PBE0 predicts that In$_{2}$AlP$_{2}$As (Cm) (+2% uniaxial strain along [010], other dimensions held) has a computed band gap of 2.36 eV. PBE0 gives CSiO$_{4}$ (P321) a computed band gap of 8.63 eV. HSE06@PBE gives CsAg$_{3}$O$_{2}$ (P$\bar{3}$m1) (-0.8% biaxial strain in the (0001) plane) a computed band gap of 2.53 eV. r²SCAN gives fluorite CdF$_{2}$ a computed band gap of 3.77 eV. Measurements on it find a band gap of 8.0 eV (cubic fluorite). WC gives CuAu-ordered GaAlAs2 (P-4m2) a computed band gap of 1.06 eV. PBE+D3(BJ) predicts that villiaumite (NaF) has a computed band gap of 6.34 eV. In the lab, it shows a band gap of 11.6 eV (NaCl structure). HSE06@PBE gives Pb$_{2}$P$_{2}$O$_{7}$ (P2$_{1}$/c) (+3% biaxial strain in the (001) plane) a computed band gap of 5.19 eV. PBE gives GaAlAsSb (Pmm2) (-3% biaxial strain in the (001) plane) (remark: doubtful: the gap is so narrow that the bands may be crossed or inverted) a computed band gap of 0.04 eV. mBJ gives Cu$_{3}$Ga$_{2}$AlO$_{6}$ (C2/m) a computed band gap of 1.44 eV. HSE06 predicts that Nb$_{2}$TiVS$_{8}$ (Cm) (+3% biaxial strain in the (001) plane) has a computed band gap of 0.00 eV. HSE06 predicts that CsCaIBr₂ (P4/mmm, #123) has a computed band gap of 5.27 eV. SCAN gives SrInVO$_{4}$ (I4mm) (at 5 GPa) a computed band gap of 0.00 eV. LDA predicts that Hf$_{2}$Zr$_{5}$N$_{7}$ (R$\bar{3}$m) (-2.25% biaxial strain in the (0001) plane, other dimensions held) has a computed band gap of 0.00 eV. PBE+rVV10L predicts that ordered CoSi$_{0.25}$Ge$_{0.75}$ (Cm) has a computed band gap of 0.00 eV. AM05 predicts that CsGeCl$_{3}$ (Pm$\bar{3}$m) (on the lattice of CsGeBr3) has a computed band gap of 1.41 eV. WC gives Pd$_{2}$Ni$_{3}$ (Immm) (no spin) a computed band gap of 0.00 eV. HSE06@PBE gives MgZnPI (P3m1) (at 4 GPa) a computed band gap of 1.95 eV. LDA gives CdSiMoO$_{6}$ (P312) (+3.6% uniaxial strain along [1-100]) a computed band gap of 1.68 eV. HSE06@PBE predicts that ordered Mg$_{0.6}$Cd$_{0.2}$Hg$_{0.2}$S$_{0.2}$Se$_{0.8}$ (Pm) (+2.4% biaxial strain in the (001) plane, other dimensions held) has a computed band gap of 1.44 eV. r²SCAN gives Sn2S3Se (Imm2) (-0.75% biaxial strain in the (001) plane) a computed band gap of 0.97 eV. PBEsol predicts that SnSi3C2Ge2 (Pm) (+1.6% biaxial strain in the (010) plane) has a computed band gap of 0.00 eV. r2SCAN+D3(BJ) gives ordered In$_{2}$S$_{1.5}$Se$_{1.5}$ (P2/m) (-3% biaxial strain in the (001) plane) a computed band gap of 0.37 eV. PBE+D3(BJ) gives ordered Zn$_{0.5}$Cd$_{0.5}$SnO$_{3}$ (Cm) a computed band gap of 1.08 eV. HSE06 predicts that ordered Ga$_{0.5}$Al$_{0.5}$N (P3m1) has a computed band gap of 4.01 eV. HSE03 predicts that ordered Mg$_{0.375}$Zn$_{0.625}$O (P3m1) (P3m1 order with 12% unlike pairs) has a computed band gap of 2.61 eV. RPBE gives ordered CuIn$_{0.5}$Al$_{0.5}$O$_{2}$ (P$\bar{3}$m1) a computed band gap of 0.78 eV. LDA gives ScIn2GaO6 (R3) (-1% biaxial strain in the (0001) plane) a computed band gap of 2.16 eV. PBE0@PBE predicts that Cs$_{2}$PNO$_{6}$ (Pm) has a computed band gap of 5.86 eV. HSE06@PBE gives ordered KTa$_{0.5}$Nb$_{0.5}$O$_{3}$ (Pmm2) a computed band gap of 3.69 eV. In experiments on KTa0.5Nb0.5O3 (alloy), the band gap is 3.6 eV. PBEsol predicts that Fe$_{3}$RuPtNi (P4mm) (remark: not the ground state) has a computed band gap of 0.00 eV. PBE0@PBE predicts that ordered Al$_{0.25}$Ga$_{0.75}$As (P1) (Cm order with 42% unlike pairs) has a computed band gap of 2.15 eV. Experiment gives Al0.25Ga0.75As (alloy, F-43m) a band gap of 1.81 eV (film, 300 K, direct, reflectivity). GW (G0W0@LDA) predicts that HfSSe (P2/m) has a computed band gap of 0.94 eV.